According to r2SCAN+rVV10 with HSE06 band edges, the point defect Ge(Mg) in ZnMgSe₂ [P4̄m2] (an ordered alloy) (remark: a further charge may be stable) has a highest stable charge of 2 e and a lowest stable charge of 0.00 e.

At the DD-RSH-CAM level, the point defect K(Be) in wurtzite BeO [P6₃mc] (remark: a lower state may be missing; a further charge may be stable; this method missed its lab check) shows a highest stable charge of 2 e and a lowest stable charge of -1 e.

According to r2SCAN with HSE06 band edges, the point defect Agᵢ in luzonite AlGa₃As₄ (an ordered alloy) (remark: a lower state may be missing) has a highest stable charge of 1 e.

According to DD-RSH-CAM, interstitial Mo in MgZn3Se4 [P-43m] (an ordered alloy) (remark: a lower state may be missing; this method missed its lab check) has a highest stable charge of 3 e and a lowest stable charge of 0.00 e.

At the DD-RSH-CAM level, the point defect Er(Zr) in ZrHfO₄ [P2₁] (an ordered alloy) (remark: this method missed its lab check) shows a highest stable charge of 1 e and a lowest stable charge of -1 e.

At the HSE06 hybrid DFT level, interstitial Na in InAl3P4 [P-43m] (an ordered alloy) (remark: a lower state may be missing; this method missed its lab check) shows a highest stable charge of 1 e and a lowest stable charge of 0.00 e.

At the DD-RSH-CAM level, the point defect Bi(Mo) in 3R-MoS₂ [R3m] (remark: this method missed its lab check) shows a highest stable charge of 0.00 e.

At the HSE06 hybrid DFT level, the point defect Auᵢ in AlGa₃P₄ [P4̄3m] (an ordered alloy) (remark: a lower state may be missing; a further charge may be stable; this method missed its lab check) shows a highest stable charge of 1 e and a lowest stable charge of -1 e.

According to HSE06 hybrid DFT, the point defect Kᵢ in rock-salt PbSe (remark: a lower state may be missing; the guest may have taken a host atom's site; this method missed its lab check) has a highest stable charge of 1 e.

According to r2SCAN with HSE06 band edges, Br on F's site in rhombohedral YOF [R-3m] (remark: a further charge may be stable) has a highest stable charge of 2 e and a lowest stable charge of 0.00 e.

According to HSE06 hybrid DFT, the point defect Siᵢ in rhombohedral perovskite AlLaO₃ (remark: a further charge may be stable; a lower state may be missing; this method missed its lab check) has a highest stable charge of 4 e and a lowest stable charge of 0.00 e.

According to HSE06 hybrid DFT, the point defect Pt(Mg) in Zn₇MgSe₈ [F4̄3m] (an ordered alloy) has a highest stable charge of 1 e.

At the DD-RSH-CAM level, Pd on Ti's site in tetragonal PbTiO3 [P4mm] (remark: a further charge may be stable) shows a highest stable charge of 0.00 e and a lowest stable charge of -4 e.

At the HSE06 hybrid DFT level, the point defect O(As) in Al₂SbAs [P4̄m2] (an ordered alloy) (remark: this method missed its lab check) shows a highest stable charge of 1 e and a lowest stable charge of -1 e.

According to DD-RSH-CAM, the point defect Na(Al) in B3 AlP (remark: a further charge may be stable) has a highest stable charge of 1 e.